crystal & space group & functional & alloy formation enthalpy from the Cm parent compounds Cd$_4$ZnS$_3$Se$_2$ and Mg$_4$ZnS$_3$Se$_2$ [meV per atom] \\
\hline
Mg$_3$CdZnS$_3$Se$_2$ & Cm, #8 & HSE06 & 4.334 \\